r2SCAN predicts that B at an interstitial site (B(i)) in Hf4CO (P21/c) has an interstitial boron binding energy of 0.67 eV, a V(host + one B atom) − V(host) of 4.6 Å³ and a B-induced change in net cell magnetic moment (one atom added) of 0.00 Bohr magnetons.